With r²SCAN ΔSCF on r²SCAN+rVV10 geometries, we obtain for a C atom (in C5H7O2; bonded to O and 2 C; one of 2 alike) of reacted acetylacetone (enol) (split into C5H7O2 (on Si) and H (on O)) on dried amorphous SiO2, with strained, exposed Si and 1.4 free OH per nm² (coverage 0.69 per nm²) (remark: not checked against measurements; one small patch, and a learned potential made the glass; the surface is metastable, as it has a lower form; other products may be lower; less sure, as electrons probably drifted into a level that the hole pulls down) a C 1s BE relative to C coordinated to O and 2 C in acetylacetone vapor (1.25, 1.43 and 1.50 Å from the adjacent heavy atoms) of 0.75 eV and a final-state (screening) part of the C 1s shift (relative to C bonded to O and 2 C in gaseous Hacac, 1.25, 1.43 and 1.50 Å from its heavy neighbours) of -1.02 eV.
With r²SCAN ΔSCF on r²SCAN+rVV10 geometries, we obtain for a C atom (in C4HF6; bonded to F and 2 C) of reacted hexafluorobutadiene (turned into C4HF6 (with H from the slab, on Ru)) on Ru(0001) with one fcc-bound H atom per top-layer Ru atom (surface concentration Γ = 0.99 nm⁻²) (remark: not checked against measurements; other products may be lower) a core-level C 1s binding-energy shift (relative to C bonded to 2 C and F in gaseous C4F6, after adding the adsorbate-free surface's work function) of -2.49 eV, an initial-state part of the C 1s shift (relative to C bonded to 2 C and F in gaseous C4F6, after adding the adsorbate-free surface's work function) of 0.14 eV and a final-state (screening) part of the C 1s shift (relative to C bonded to 2 C and F in gaseous C4F6, after adding the adsorbate-free surface's work function) of -2.63 eV.
Calculations on a C atom (bonded to H, O and 2 C; C-O 1.43 Å, C-C 1.52 Å; one of 3 alike) of intact adsorbed Ti(OiPr)4 on hydroxylated α-Al2O3(0001), with 15.3 bridging OH per nm² (coverage 0.73 per nm²) with HSE06 ΔSCF on r²SCAN+rVV10 geometries (remark: not checked against measurements) yield a core-level C 1s binding-energy shift (relative to C bonded to H, O and 2 C in gaseous Ti(OiPr)4) of -0.71 eV.
Calculations on a C atom (bonded to 3 H and N, and to Hf of the surface) of intact adsorbed HfCp(NMe2)3 on clean monoclinic HfO2(-111) surface (surface concentration Γ = 0.76 nm⁻²) with r²SCAN ΔSCF on r²SCAN+rVV10 geometries (remark: not checked against measurements) yield a C 1s core-level shift (CLS) from the C site with 3 H and one N as bonded neighbors in gas-phase Hf(C5H5)(NMe2)3 of 0.21 eV, a C 1s XPS binding energy shift due to initial-state effects, relative to C attached to 3 H and N in HfCp(NMe2)3 precursor vapor of 1.59 eV and a core-hole screening contribution to the C 1s BE shift (referenced to C with 3 H and one N as bonded neighbors in HfCp(NMe2)3 vapor) of -1.38 eV.